First-principles data

formula & functional & remark & isochoric specific heat capacity from harmonic phonons at 100 K [J/(g K)] & isochoric specific heat capacity from harmonic phonons at 150 K [J/(g K)] & isochoric specific heat capacity from harmonic phonons at 200 K [J/(g K)] & isochoric specific heat capacity from harmonic phonons at 250 K [J/(g K)] & isochoric specific heat capacity from harmonic phonons at 300 K [J/(g K)] & isochoric specific heat capacity from harmonic phonons at 400 K [J/(g K)] \\
\hline
glassy Ge33As17Te50 & r2SCAN+rVV10 & a learned potential made the glass & 0.189 & 0.217 & 0.229 & 0.236 & 0.239 & 0.243 \\
glassy (SnO2)0.438(In2O3)0.183(SiO2)0.272(HfO2)0.107 & r2SCAN+rVV10 & a learned potential made the glass & 0.163 & 0.243 & 0.305 & 0.353 & 0.390 & 0.439 \\